Calculated properties

According to PBEsol, monoclinic Mn$_2$Pd$_2$Ni$_3$ in C2/m has an average Mn-site bond length (12 nearest neighbors) of 2.628 angstrom.
According to r2SCAN, monoclinic Mn$_3$Ni$_7$ in C2/m (remark: not the ground state) has an average Mn-site bond length (12 nearest neighbors) of 2.534 angstrom.